Computed values

Task: estimate the B2GP-PLYP-D3(BJ)//ωB97X-D3(BJ) result for BeCl₂ → BeCl + Cl (gas phase) (remark: not checked against measurements).
Answer: bond dissociation energy at 0 K 5.45 eV